{"compound": "Cmce BaSiN2(010) on R-3c LaAlO3(10-14)", "method": "r2SCAN+rVV10", "work of separation [J/m²]": 0.611, "minimum interfacial distance [Å]": 2.75, "potential step due to the interface dipole [eV]": -0.827}
{"compound": "La(111)/Sr-terminated orthorhombic perovskite-structured SrHfO3(010) interface", "method": "r2SCAN+rVV10", "vertical distance across the interface [Å]": 2.91}